DFT results

* SiO2 (space group P61): DFT (r2SCAN) mass density 2.01 g/cc, E_compound − E_competing phases 12 meV per atom, cohesive energy 6.46 eV atom⁻¹; vs experiment: SiO2 (phase not stated): cohesive energy = 1864.9 kJ/mol (standard enthalpy of atomization); SiO2 (α-tridymite): density = 2.27 g/cm³ (298 K)